Calculated properties

La3LuSe6 (Pnnm) was studied in r2SCAN+rVV10 (remark: without LO-TO splitting), where its highest zone-center phonon frequency equals 229 cm⁻¹.
Measurements on Ga2O3 (β, C2/m) find a highest zone-centre phonon of 766.7 cm⁻¹ (298 K, Ag(10), highest Raman-active mode). gallium(III) oxide (Cmc2_1) was studied in r2SCAN+rVV10 (remark: without LO-TO splitting), where its highest zone-center phonon frequency equals 880 cm⁻¹.
Within r²SCAN, Sr2PdTiO6 (P-62c) (remark: without LO-TO splitting) is found to have a highest zone-center phonon frequency of 817 cm⁻¹.
MgAlSiN3 (Cc) was studied in r²SCAN (remark: without LO-TO splitting), where its highest zone-center phonon frequency equals 903 cm⁻¹.
LiYP2S6 (P-31c) was studied in r2SCAN+D4 (remark: without LO-TO splitting), where its highest zone-center phonon frequency equals 574 cm⁻¹.
Rb3LuGe3O9 (P1) was studied in r²SCAN (remark: without LO-TO splitting), where its highest zone-center phonon frequency equals 832 cm⁻¹.
Within r²SCAN, ZCTC (P-1) (remark: without LO-TO splitting) is found to have a highest zone-center phonon frequency of 2170 cm⁻¹.
Within r²SCAN, K2ScReO6 (P4mm) (remark: without LO-TO splitting) is found to have a highest zone-center phonon frequency of 882 cm⁻¹.